Simulation summary

r2SCAN meta-GGA gives orthorhombic Sc2ZrAu4Zn2 (space group Amm2, no. 38) a states at the Fermi level of 0.60 per eV per atom.

r2SCAN meta-GGA gives tetragonal FeCo2RhN (space group P4/mmm, no. 123) a states at the Fermi level of 0.60 per eV per atom.

r2SCAN meta-GGA gives CaRh2PdB (space group P4/mmm) a states at the Fermi level of 0.67 per eV per atom.

r2SCAN meta-GGA predicts that orthorhombic Co2CuGe2 (space group Pmma, no. 51) has a states at the Fermi level of 0.41 per eV per atom.